Simulation summary

Compound, System, Functional, Remark, Result
"cleavage of hydrogen from surface-bound N(CH3)2, with CH3NCH2 and H both staying adsorbed, on C54-TiSi2(111) terminated by silicon", -, harmonic transition-state theory on optB88-vdW//rev-vdW-DF2, the same calculation in rev-vdW-DF2 missed its lab check on barriers, "log10 of the forward rate constant in s⁻¹ (200 °C) 0.6; log10 of the forward rate constant in s⁻¹ (300 °C) 2.7; log10 of the forward rate constant in s⁻¹ (400 °C) 4.2; log10 of the backward rate constant in s⁻¹ (300 °C, per site at unit coverages) 3.4"
Mo(CO)6* + O* → Mo(CO)5* + CO2* on Mo(110) (4.6 O/nm² precoverage), lateral cell area: 1.75 nm², harmonic transition-state theory on r2SCAN+rVV10//rev-vdW-DF2, "the same calculation in rev-vdW-DF2 missed its lab check on clean surfaces' barriers; the barrier may be too high, as the path starts above the reactants' lowest state; may be too fast, as any rise to the separated fragments isn't counted", "log10 of the forward rate constant in s⁻¹ (200 °C, per site at unit coverages) -8.1; log10 of the forward rate constant in s⁻¹ (300 °C, per site at unit coverages) -4.5; log10 of the forward rate constant in s⁻¹ (400 °C, per site at unit coverages) -2.0"
the reaction cyclo[C(C)CCCCHCH]* → CC(C)CHCHCC* on Ru(10-15), -, harmonic transition-state theory on rev-vdW-DF2, this method missed its lab check on barriers, log10 of the forward rate constant in s⁻¹ (200 °C) 5.4; log10 of the forward rate constant in s⁻¹ (300 °C) 6.8; log10 of the forward rate constant in s⁻¹ (400 °C) 7.8; log10 of the backward rate constant in s⁻¹ (300 °C) -1.8
reaction Rh(hfac)* → Rh(CF3C(O)CC(CF3)O)* + H* on Rh(211), hfac: hexafluoroacetylacetonate, harmonic transition-state theory on rev-vdW-DF2, this method missed its lab check on barriers, "log10 of the forward rate constant in s⁻¹ (200 °C) 3.6; log10 of the forward rate constant in s⁻¹ (300 °C) 5.2; log10 of the forward rate constant in s⁻¹ (400 °C) 6.4; log10 of the backward rate constant in s⁻¹ (300 °C, per site at unit coverages) 3.9"
reaction Ti(C2H4)CpCl2* → TiCpCl2* + C2H4* on Al-terminated γ-TiAl(110), -, harmonic transition-state theory on RPBE//rev-vdW-DF2, -, log10 of the forward rate constant in s⁻¹ (200 °C) 10.4; log10 of the forward rate constant in s⁻¹ (300 °C) 10.9; log10 of the forward rate constant in s⁻¹ (400 °C) 11.3
the reaction cyclo[CH2CHCHCHCHCH]* → C6H6* + H* on Ir(111), -, harmonic transition-state theory on RPBE//rev-vdW-DF2, -, "log10 of the forward rate constant in s⁻¹ (200 °C) 8.1; log10 of the forward rate constant in s⁻¹ (300 °C) 9.0; log10 of the forward rate constant in s⁻¹ (400 °C) 9.6; log10 of the backward rate constant in s⁻¹ (300 °C, per site at unit coverages) 5.1"
"Br atom transfer from adsorbed Al(CH3)2BrCl to the Al-terminated Al3Ta(110) surface, leaving Al(CH3)2Cl*", -, harmonic transition-state theory on optB88-vdW//rev-vdW-DF2, the same calculation in rev-vdW-DF2 missed its lab check on barriers, "log10 of the forward rate constant in s⁻¹ (200 °C) 6.8; log10 of the forward rate constant in s⁻¹ (300 °C) 7.8; log10 of the forward rate constant in s⁻¹ (400 °C) 8.6; log10 of the backward rate constant in s⁻¹ (300 °C, per site at unit coverages) 6.9"
"H atom transfer from adsorbed (CH3)3CNH2 to the Si-terminated Mo3Si(110) surface, leaving (CH3)3CNH*", -, harmonic transition-state theory on r2SCAN+rVV10//rev-vdW-DF2, the same calculation in rev-vdW-DF2 missed its lab check on barriers, "log10 of the forward rate constant in s⁻¹ (200 °C) 1.5; log10 of the forward rate constant in s⁻¹ (300 °C) 3.6; log10 of the forward rate constant in s⁻¹ (400 °C) 5.1; log10 of the backward rate constant in s⁻¹ (300 °C, per site at unit coverages) 3.2; log10 of the reaction probability per collision from the gas (300 °C) -3.2"